Simulation summary

r2SCAN+rVV10 predicts that one H₂S molecule on suspended single-layer hexagonal BN with a 10-atom vacancy of two fused hexagonal rings, each of the 8 rim atoms bearing one H (at the saddle point for crossing the sheet, with one of the relaxed defect's two inequivalent sides defined as upper) has a shortest interatomic distance between the molecule's hydrogen and the sheet's boron of 2.49 Å, a shortest interatomic distance between the molecule's sulfur and the sheet's nitrogen of 3.18 Å, a maximum S-H bond length of the molecule of 1.342 Å, a pore expansion, average in-plane shift of the nearest H atoms away from the guest of 0.25 Å, a pore expansion, average in-plane shift of the nearest B atoms away from the guest of 0.13 Å and a pore expansion, average in-plane shift of the nearest N atoms away from the guest of 0.08 Å.